Calculated properties

Compound; Symmetry; System; Functional; Remark; Result
PbGe3C2; P3m1; -2.25% biaxial strain in the (11-20) plane; CHGNet 0.3.0 (machine-learned potential); doubtful: it relaxed to a cell whose proportions differ from the given one's by over 8%; "E(ε) − E(0) 4.977 meV per atom; average in-plane stress (tensile positive) -1.832 GPa"
ScPdNiGa; P6₃mc, #186; -; r2SCAN; -; near-Fermi-level density of states (DOS, window half-width ≈ 0.2 eV) 0.653 states/eV per atom
Sc5RhPt4; P4/mmm; -; PET-OMAD-S (machine-learned potential); -; volume per atom 17.1 Å^3/atom
C₉H₇As₃; P1̄, #2; -; r2SCAN+D3(BJ); -; lowest q = 0 optical phonon frequency ν_opt (minus sign if imaginary) 24.80 cm^-1
MgIn₃; Pm3̄m, #221; -; LDA; -; volume per atom 22.6 Å^3/atom
ZnHfO₃; R3̄c, #167; -; PBEsol; -; volume per atom 11.7 Å^3/atom
La2Mn2O5; Pbam; +4.5% shear strain between [001] and [010]; PBEsol; -; "largest on-site spin moment 2.929 μB; E(ε) − E(0) 4.430 meV per atom; shear stress 2.608 GPa"
MgCd₂Zn₃Te₆; Cm, #8; -; HSE06; -; computed Eg^dir 1.868 eV
LaSc₂Si₄; Immm, #71; (001) biaxial strain, ε = -1%; r2SCAN; -; "largest Sc–ligand distance in the first coordination shell 2.863 Å; lattice strain perpendicular to the (001) planes 0.432 %"
Mg2CdZn2Se5; I-4m2; +2.4% uniaxial strain along [100]; r2SCAN; -; volume per atom 25.5 Å^3/atom
ZrAu₇; Fm3̄m, #225; -; PBEsol; -; bulk modulus K 165 GPa
CoCu₃Sn₄; P4/mmm, #123; -; PBEsol; -; near-Fermi-level density of states (DOS, window half-width ≈ 0.2 eV) 0.600 states/eV per atom